DFT results

Compound; Case; Theory; Remark; Result
amorphous 5:1:3 indium-gallium-zinc oxide; In atom (bonded to 5 O at 1.99 to 2.46 Å), undefected host, quenched structure no. 4; LAK on r2SCAN geometries; "such values missed their lab check, which had only other elements; a learned potential made the glass"; QCC C_Q for In-115 -395 MHz
low-density amorphous InGaZnO4 (5.24 g/cm³); "In atom (neighbours O at 2.08, 2.09, 2.12 and 2.23 Å; H at 1.84 Å; nearest metal Zn at 2.92 Å; 1.84 Å from the defect) at interstitial H (charge -1; as H on metal; nearest metals In at 1.8 Å, In at 1.9 Å, Zn at 2.8 Å, Zn at 3.0 Å and Zn at 3.3 Å)"; r2SCAN meta-GGA; "such values missed their lab check, which had only other elements; a learned potential made the glass; usually not the lowest form at this charge; includes a lasting rearrangement of the glass"; "QCC C_Q for In-115 215 MHz; asymmetry ηQ of the quadrupole coupling tensor 0.85"
amorphous In-Ga oxide (In:Ga = 3:1); "In atom (bonded to 5 O; to 6 O without the defect; 2.51 Å from the defect) at interstitial H (charge +1; as a hydroxyl; nearest metals Ga at 2.4 Å, In at 2.5 Å, Ga at 2.5 Å, In at 2.6 Å and In at 3.3 Å)"; HSE06 on r2SCAN geometries; "such values missed their lab check, which had only other elements; a learned potential made the glass"; QCC C_Q for In-115 176 MHz
amorphous 10:1:1 indium-gallium-zinc oxide; "In atom (with a share of the trapped electrons; neighbours O at 2.10, 2.11, 2.16 and 2.29 Å; nearest metal In at 3.20 Å; 2.28 Å from the defect) at an O vacancy (charge 0; the missing O was bonded to 3 In; nearest metals In at 1.8 Å, In at 2.3 Å, In at 2.3 Å, In at 3.1 Å and In at 3.6 Å)"; HSE06 on r2SCAN geometries; "such values missed their lab check, which had only other elements; a learned potential made the glass; it may ionize in a larger cell"; "QCC C_Q for In-115 -271 MHz; asymmetry ηQ of the quadrupole coupling tensor 0.20"